Calculated properties

At the LAK on r2SCAN geometries level, beryllium-doped GaAlAs2 (P-4m2) containing 3.4×10²⁰ cm⁻³ of substitutional Be_Al (3.12% of that sublattice) (ordered alloy, neutral dopants in a periodic supercell, undoped r2SCAN lattice parameters, without SOC) (remark: the same calculation in HSE06 missed its lab check) shows a rigid-band optical effective mass of the undoped host along the c axis at the same hole density of 0.482 m_e and a conductivity effective mass perpendicular to c for the undoped host with rigid bands at the same hole concentration of 0.484 m_e.
According to PBEsol on HSE06 geometries, a Tc-on-Hf substitution in monoclinic HfO2 (charge 0, spin 3/2, about C1 symmetry, nucleus: O with 1 Tc at 1.93 Å and 2 Hf at 2.06 to 2.16 Å, 1.93 Å from the atom with the most spin) has an isotropic hyperfine interaction with the oxygen-17 nucleus of -0.32 MHz, a ¹⁷O dipolar hyperfine coupling T (A∥ = a_iso + 2T) of 3.63 MHz, a nuclear quadrupole coupling constant of ¹⁷O of -2.87 MHz and a site spin magnetisation (Voronoi-cell integration) of 0.140 electrons.
At the G₀W₀@r2SCAN + r2SCAN+rVV10 relaxation energies level, I substituting for Sb (I_Sb) in zinc-blende gallium antimonide [F-43m, no. 216] (remark: an unsure finite-size correction; not converged with the cell's size; spin-orbit coupling matters here, and is left out; a charge may not be stable; not checked against measurements) shows a trap level Et − Ev (+/2+) of 0.85 eV.
At the r2SCAN-D4/SMD//B3LYP-D4 level, the cleavage of the W–O bond by HBr in water for the WO2(OH)-OWO2OH cluster model of WO3 (3 extra explicit H2O, [preassociated etchant] = 1 M, via initial coordination of the entering group to the metal) (remark: this method missed its lab check; the change with temperature is unreliable; the metal has fewer neighbors than in many solids, so may react far more easily than its film; the metal may hold too few waters; ωB97M-V's barriers on metals are below measured ones; forms with a further bridge, which can be much lower, were left out) shows a log10 of the pseudo-first-order Eyring rate constant per bond in s⁻¹ at 80 °C and 1 mol/L preassociated etchant of 5.3.
According to PW6B95-D3(BJ)//ωB97X-D3(BJ), the gas-phase abstraction WH2Cp2 + Br → WHCp2 + HBr (remark: the same calculation in ωB97M-V missed its lab check on transition metals' reaction enthalpies; strong spin-orbit coupling is left out) has a heat of reaction ΔH at 298 K of -56.3 kJ/mol.
According to r2SCAN+rVV10, an isolated slab with 8 metal-atom layers built from bulk P42/nmc Hf0.5Zr0.5O2 in the (100) orientation (-3% equibiaxial strain, adsorbate-free, plane-by-plane Hf/Zr alternation, hkl relative to a 3.6 × 3.6 × 5.2 Å cell) (remark: not checked against measurements; the film left that phase as it relaxed, and what it became depends on the search) has a ⟨q_Bader⟩ of cations in cation layer 1 (surface layer = 1, average of both faces) of 2.60 e, a ⟨q_Bader⟩ of cations in cation layer 2 (surface layer = 1, average of both faces) of 2.66 e, a ⟨q_Bader⟩ of cations in cation layer 3 (surface layer = 1, average of both faces) of 2.67 e and a ⟨q_Bader⟩ of cations in cation layer 4 (surface layer = 1, average of both faces) of 2.67 e.
According to RPBE at r2SCAN's lattice, O on As's site next to Si on Al's site in zinc-blende AlAs [F-43m] (charge 0, C3v symmetry) has a ⟨d(O–Al)⟩ (defect O, 3 neighbors, 64-site cell, 1 k-point) of 1.904 Å and a ⟨d(Si–As)⟩ (defect Si, 3 neighbors, 64-site cell, 1 k-point) of 2.449 Å.
According to r2SCAN+rVV10, the band of the antisymmetric Zn-F stretch of F bonded to three Zn (mixed with the skeletal bend at Zn bonded to four F and O; skeletal bend at Zn bonded to two F and two O; 10 modes per cell) on fluorinated wurtzite ZnO(10-10), with 11.9 F per nm² (computational cell 1.3 nm² in area) (remark: such values missed their lab check in r2SCAN+rVV10; less sure, as it couples to atoms that were held) has a position of the band's lowest-lying mode in the harmonic approximation of 318 cm^-1, a harmonic vibrational frequency of the band's highest mode of 418 cm^-1, an ω_harm for an E-field along the surface normal of 321 cm^-1 and a harmonic wavenumber for an electric field parallel to the surface of 374 cm^-1.
According to r2SCAN with half a core hole, an O atom (neighbours Ga at 1.86 Å (which has 5 O), In at 2.09 Å (5 O), In at 2.19 Å (6 O)) in amorphous In-Ga oxide (In:Ga = 1:1) (defect-free, quenched sample 5, 1 eV broadening, energy scale calibrated to ZnO's measured peak) (remark: not checked against measurements; a learned potential made the glass) has a peak absorption cross section at the oxygen K edge (1st peak out of 2) of 0.82 Mb and an O K-edge absorption cross section at the 2nd of 2 peaks of 1.01 Mb.
According to r2SCAN, an In atom (bonded to 5 O; 2.76 Å from the defect) at an O vacancy holding two H (charge 0; as two H on metals; the missing O was bonded to 4 In; nearest metals In at 1.9 Å, In at 2.1 Å, In at 2.4 Å, In at 2.6 Å and In at 3.4 Å) in amorphous In-Zn oxide (In:Zn = 2:1) (remark: not checked against measurements; a learned potential made the glass; with the core hole its sign may differ) has an In 1s XPS binding energy shift (initial-state approximation) referenced to the mean of all In sites in the defect-free film of 0.28 eV and a defect-induced initial-state shift in the In 1s binding energy of the same atom of 0.07 eV.
According to r2SCAN+rVV10, the band of the Si-H stretch of SiH bonded to three Si (mixed with the As-H stretch of AsH2 bonded to Si; 3 modes per cell) at the reacting site after the step AsH3(g) → AsH2* + H* (at two bonded surface atoms (bare Si and bare Si)) on Si(110) surface with all other sites capped by H (computational cell 1.3 nm² in area) (remark: the product may have lower forms) has a position of the band's lowest-lying mode in the harmonic approximation of 2140 cm^-1 and a harmonic vibrational frequency of the band's highest mode of 2173 cm^-1.
At the r2SCAN level, an O atom (bonded to 1 In and 2 Ga; 3.42 Å from the defect) at interstitial H (charge -1; as H on metal; nearest metals Ga at 1.7 Å, Zn at 1.9 Å, Zn at 2.6 Å, Ga at 3.1 Å and Ga at 3.3 Å) in amorphous In-Ga-Zn oxide (In:Ga:Zn = 1:4:1) (remark: such values missed their lab check; a learned potential made the glass; usually not the lowest form at this charge) shows a ¹⁷O quadrupole coupling C_Q (eQV_zz/h) of 5.42 MHz and an asymmetry ηQ of the quadrupole coupling tensor of 0.72.